Computed values

S adsorbed on clean TiN(100), coverage 16.8 nm⁻², 0.71 nm² cell | r2SCAN+rVV10 (remark: a rebuilt layer, which a real surface needn't reach; from a provisional projection; the slab may be too thin) | average ICOHP of the intact N–Ti back bonds before surface modification (lifted surface N bonded to 1 added S): -3.39 eV | post-modification average ICOHP of the intact back-bonds to Ti from a raised surface N coordinated to 1 added S: -3.82 eV